We ran PBEsol on a neutral nitrogen vacancy (VN) in TiN (titanium nitride) (P6₃/mmc, No. 194) (36-atom cell) and found that its mean outward relaxation of the nearest neighbours around the defect is 0.056 angstrom and its largest displacement magnitude among host-lattice atoms is 0.117 angstrom.